Simulation summary

With LDA, we obtain for a neutral missing In atom (v$_{In}$) (site 2 of 2) in InAl$_{2}$Sb$_{3}$ (Pm) (pure-element reservoirs, 24-atom supercell) (remark: doubtful: it includes the strain energy of another functional's geometry) an E$_{f}$ of 2.57 eV.
Calculations on La$_{2}$W$_{3}$O$_{12}$ (C2/c) with LAK yield a strong optical absorption onset E$_{onset}$ at 10 μm⁻¹ of 4.661 eV, a spectral reflectance at 589 nm of 12.61 %, a n(589 nm) of 2.101, an extinction coefficient κ (λ = 589 nm) of 0.000, a n(193 nm) of 2.184 and an extinction coefficient κ (λ = 193 nm) of 1.135.
Calculations on the (110) surface of Cs3BAs2 (C2/c) (6.7 Å film) with HSE06 yield a calculated band gap of 1.45 eV. When bulk Cs3BAs2 (monoclinic) is measured, the band gap is 1.8 eV (single crystal).
Calculations on ordered Mg$_{0.2}$Cd$_{0.8}$Te (11-20) (R3m) (4.6 Å thin film) with HISS yield a calculated band gap of 3.18 eV.
Calculations on ordered GeS$_{0.5}$Te$_{0.5}$ (110) (P2$_{1}$/m) (6.6 Å thin film) with HSE06 yield an ionization energy of 5.43 eV.
With r2SCAN, we obtain for a neutral missing Sb atom (v$_{Sb}$) (site 2 of 4) in In$_{5}$GaAs$_{2}$Sb$_{4}$ (P1) (36 atoms per supercell) an average nearest-neighbor outward relaxation at the defect site of -0.079 Å and a maximum host-atom displacement of 0.739 Å.
Calculations on Zn substituting for Ni (site 1 of 3) in Fe4PtNi3 (P4/mmm) (1 in 12) with r2SCAN yield a mean density of states in a window of roughly ±0.4 eV centred on E$_{F}$ of 0.622 states/eV per atom, a DOS spin polarization near E$_{F}$ of -55.41 %, a total spin magnetic moment of the cell of 55.66 μ_B and a max. atomic spin moment m$_{s}$ of 3.035 μ_B.
With r2SCAN, we obtain for LaZr$_{2}$Sn (001) (Cmcm) (8.8 Å thin film) a WF of 3.32 eV.
With DD-PBE0, we obtain for a neutral missing O atom (v$_{O}$) (site 1 of 8) in CdZnGeO$_{4}$ (Cm) (28 atoms per supercell) a calculated widest band gap in the vicinity of the Fermi level of 2.210 eV and a calculated energy gap between occupied and unoccupied states of 2.210 eV.
Calculations on Al replacing Ni (Al$_{Ni}$) (site 3 of 4) in Fe$_{2}$CoNi$_{4}$ (R3m) (Al doping level: 6.25%) with PBEsol yield an a-axis lattice constant of 2.466 Å, a cell parameter along the c axis of 42.55 Å, an average distance from the impurity site to the 12 nearest atoms of 2.482 Å and a relative change in volume per atom of 0.766 %.
With r2SCAN, we obtain for a film with its surfaces parallel to the (100) planes of Zr$_{2}$AlSi$_{2}$ (thickness t ≈ 8 Å (ordered-cell indices), Sn substitution at the outermost Al sites) a WF of 4.25 eV.
With r²SCANh, we obtain for NaAg$_{3}$S$_{2}$ (Fd-3m) a calculated widest band gap in the vicinity of the Fermi level of 1.905 eV and a calculated energy gap between occupied and unoccupied states of 1.905 eV.